Simulation summary

- w-AlN with 25% of the cation sites occupied by Mg and 25% by Hf (dopants in fully substituted c-axis columns), unstrained Al24Mg12Hf12N48 supercell: r2SCAN+rVV10 (remark: this method missed its lab check) optical permittivity perpendicular to c 4.91, optical permittivity along c 5.26
- wurtzite ZnO doped with 8.33% Cd on the cation sites, (0001) film, -2% epitaxial strain, one Zn44Cd4O48 SQS supercell: LDA (remark: the same calculation in r2SCAN+rVV10 missed its lab check) optical permittivity perpendicular to c 5.45, optical permittivity along c 5.57
- wurtzite GaN with Be on 25% of the cation sites and Zr on 25% of the cation sites, stress-free, one quasi-random Ga24Be12Zr12N48 cell: HSE06 (remark: the same calculation in r2SCAN+rVV10 missed its lab check) optical permittivity perpendicular to c 5.71, optical permittivity along c 5.83
- wz-ZnO:Na,Y with 16.7% Na and 16.7% Y as percentages of all cation sites, zero stress, one Zn32Na8Y8O48 special quasirandom structure (SQS): r²SCAN (remark: the same calculation in r2SCAN+rVV10 missed its lab check; the cell is held, and may deform if free) optical permittivity perpendicular to c 3.88, optical permittivity along c 3.91
- wurtzite ZnO with Ge on 2.08% of the cation sites and compensating vacancies on 2.08% of the cation sites, stress-free, one quasi-random Zn46GeO48 cell: r2SCAN+rVV10 (remark: this method missed its lab check) optical permittivity perpendicular to c 4.35, optical permittivity along c 4.42
- wurtzite GaN with Ca on 12.5% of the cation sites and Ge on 12.5% of the cation sites, stress-free, one quasi-random Ga36Ca6Ge6N48 cell: HSE06 (remark: the same calculation in r2SCAN+rVV10 missed its lab check) optical permittivity perpendicular to c 5.19, optical permittivity along c 5.28